DFT results

DFT-HSE06 predicts that V_N-Li_Ga in gallium nitride (ground-state configuration in each charge state) (remark: not checked against measurements) has a relaxation volume for q = -1, EF at the VBM of -2.2 Å³, a relaxation volume of the defect with charge -1, electron chemical potential at the CBM of -8.3 Å³, a dE_f/dε_∥ ((001) biaxial strain, tension positive, charge state -1, EF = E_VBM) of 99 meV/% and a first derivative of the defect formation energy with respect to tensile strain, [100] uniaxial stress, q = -1, Fermi level pinned at the top of the valence band of 34 meV/%.
r2SCAN (VASP) predicts that Y_Ru at the ISF on the (111) plane in ruthenium in Fm3̄m, #225 has a ΔV_rel at a site remote from the fault plane of 11.9 Å³.
r2SCAN (VASP) predicts that Ge_Si at the ISF on the (111) plane in silicon carbide in F4̄3m, #216 (q = 0) has a ΔV_rel at a site remote from the fault plane of 3.0 Å³.
DFT-PBEsol predicts that the point defect V_Co in fluorite-type cobalt disilicide in Fm3̄m, #225 (remark: not checked against measurements) has a defect relaxation volume of -4.4 Å³, a biaxial strain coefficient of the formation energy, (001) plane, tensile strain positive of 41 meV/% and a dE_f/dε (uniaxial stress ∥ [100], tensile ε > 0) of 13 meV/%.
DFT-HSE06 gives Hᵢ-Si_Y in bixbyite yttrium oxide (ground-state configuration in each charge state) (remark: not checked against measurements) a relaxation volume for q = +2, EF at the VBM of -8.7 Å³, a relaxation volume of the defect with charge +2, electron chemical potential at the CBM of 0.6 Å³, a (dE_f/dε_∥)_min over orientations, (001) biaxial strain, tension positive, q = +2, EF = E_VBM of 38 meV/%, a largest (most positive) strain derivative of the formation energy among defect orientations, (001) biaxial tension, charge state +2, Fermi level at the valence band maximum of 117 meV/%, a strain derivative of the defect formation energy for uniaxial stress along [110] (tensile strain positive), charge state +2, EF at the VBM, minimum over defect orientations of 0 meV/% and a strain coefficient of the formation energy (tension positive) for uniaxial loading along [110] with free lateral relaxation, most positive over orientations, charge +2, Fermi level at EV of 66 meV/%.
DFT-PBEsol predicts that V_Ta-In_Ta in θ-tantalum nitride (at the energy minimum of the migration path) (remark: a rival form or path lies close; not checked against measurements) has a defect relaxation volume of 0.3 Å³.
DFT-r2SCAN gives Lu vacancy in LuSi in Cmcm a defect relaxation volume (96-site supercell) of -1.7 Å³.
HSEsol gives V_O-Mg_In in cubic indium oxide (ground-state configuration in each charge state) (remark: not checked against measurements) a relaxation volume for q = +2, EF at the VBM of -1.3 Å³ and a relaxation volume of the defect with charge +2, electron chemical potential at the CBM of 9.8 Å³.
DFT-r2SCAN gives F migration by the interstitial mechanism in OsAl in Pm-3m (at the highest saddle for diffusion in three dimensions, F next to 2 Al and 3 Os) (remark: rough, from a coarse k-mesh) a defect relaxation volume of 13.6 Å³.
DFT-r2SCAN gives Si_Zr-F_O in monoclinic zirconia (ground-state configuration in each charge state) (remark: not checked against measurements) a relaxation volume for q = -1, EF at the VBM of 9.8 Å³, a relaxation volume of the defect with charge -1, electron chemical potential at the CBM of 9.6 Å³, a dE_f/dε_∥ ((001) biaxial strain, tension positive, charge state -1, EF = E_VBM) of -82 meV/% and a first derivative of the defect formation energy with respect to tensile strain, [100] uniaxial stress, q = -1, Fermi level pinned at the top of the valence band of -109 meV/%.
DD-r2SCAN gives Hᵢ-V_Si in zinc-blende Si₀.₅Ge₀.₅ in F4̄3m, #216 (ordered alloy, lowest-energy configuration for each charge state) (remark: not checked against measurements) a relaxation volume for q = +1, EF at the VBM of -2.4 Å³, a relaxation volume of the defect with charge +1, electron chemical potential at the CBM of -5.0 Å³, a dE_f/dε_∥ ((001) biaxial strain, tension positive, charge state +1, EF = E_VBM) of 17 meV/%, a strain derivative of the defect formation energy for uniaxial stress along [110] (tensile strain positive), charge state +1, EF at the VBM, minimum over defect orientations of -40 meV/% and a strain coefficient of the formation energy (tension positive) for uniaxial loading along [110] with free lateral relaxation, most positive over orientations, charge +1, Fermi level at EV of 56 meV/%.
DFT-r2SCAN gives interstitial F diffusion in copper dialuminide in I4/mcm, #140 (highest saddle point on the [001] migration path, F adjacent to 4 Al) (remark: rough, from a coarse k-mesh) a defect relaxation volume of 10.3 Å³.